Formula, System, Functional, Remark, Thermochemical reaction threshold ΔE(0 K) [eV]
the gas-phase dissociative ionization e⁻ + SnMe3(OPh) → SnMe2(OPh)⁺ (rearranged) + CH3 + 2 e⁻, -, PBE0-D3(BJ)//ωB97X-D3(BJ), not checked against measurements, 9.31
gas-phase dissociative ionization e⁻ + GaMe2(CH2SiMe3) → GaMe2⁺ + CH2SiMe3 + 2 e⁻, -, B2GP-PLYP-D3(BJ)//ωB97X-D3(BJ), not checked against measurements, 9.19
gas-phase dissociative electron attachment e⁻ + CH2Ph → Ph + CH2⁻, parent molecule: benzyl radical, B2GP-PLYP-D3(BJ)//ωB97X-D3(BJ), not checked against measurements; spin-contaminated, 4.57
capture of a free electron by vapor-phase IrCl(PF₃)₂ with dissociation to IrCl(PF₃)⁻ + PF₃, -, r2SCAN-D4//ωB97X-D3(BJ), "not checked against measurements; includes a large, rough spin-orbit shift", -0.48
the gas-phase dissociative electron attachment e⁻ + SiF3(SH) → SiF2(SH) + F⁻, -, r2SCAN-D4//ωB97X-D3(BJ), not checked against measurements, 3.40
gas-phase dissociative electron attachment e⁻ + Ru(Me-amd)2(CO)2 → Ru(Me-amd)2(CO)⁻ (rearranged) + CO, "Me-amd: N,N'-dimethylacetamidinato", ωB97M-V//ωB97X-D3(BJ), not checked against measurements, 0.81
the gas-phase dissociative electron attachment e⁻ + SiH2(CF3) → SiH(CF3)⁻ + H, -, r2SCAN-D4//ωB97X-D3(BJ), not checked against measurements, 1.09
the gas-phase ion-pair formation e⁻ + Si(OMe)2(OiPr) → Si(OMe)(OiPr)⁺ + OCH3⁻ + e⁻, -, r2SCAN-D4//ωB97X-D3(BJ), not checked against measurements, 9.54
the gas-phase dissociative ionization e⁻ + SiH2Et → SiH2⁺ + C2H5 + 2 e⁻, -, B2GP-PLYP-D3(BJ)//ωB97X-D3(BJ), not checked against measurements, 11.52
the gas-phase ion-pair formation e⁻ + ZrCp(OH)3 → Zr(OH)3⁺ + Cp⁻ + e⁻, -, ωB97M-V//ωB97X-D3(BJ), not checked against measurements, 8.49
gas-phase dissociative electron attachment e⁻ + MoCp2Me → MoCpMe⁻ + Cp, -, PBE0-D3(BJ)//ωB97X-D3(BJ), not checked against measurements, 3.70
gas-phase dissociative ionization e⁻ + SiCpH2 → SiH2⁺ + Cp + 2 e⁻, -, PBE0-D3(BJ)//ωB97X-D3(BJ), not checked against measurements, 11.15
the gas-phase dissociative ionization e⁻ + WHF4 → WHF3⁺ + F + 2 e⁻, -, B2GP-PLYP-D3(BJ)//ωB97X-D3(BJ), not checked against measurements, 13.51
gas-phase dissociative ionization e⁻ + SiMe3(SMe) → SiMe2(SMe) + CH3⁺ + 2 e⁻, -, r2SCAN-D4//ωB97X-D3(BJ), not checked against measurements, 13.67
gas-phase dissociative ionization e⁻ + Mo(SiMe3)F5 → Mo(SiMe3)F4⁺ (rearranged) + F + 2 e⁻, -, B2GP-PLYP-D3(BJ)//ωB97X-D3(BJ), not checked against measurements; the neutral has a lower form, 10.45
gas-phase dissociative ionization e⁻ + Me2NNH2 → (CH3)2NNH⁺ + H + 2 e⁻, "parent molecule: 1,1-dimethylhydrazine", PBE0-D3(BJ)//ωB97X-D3(BJ), -, 9.83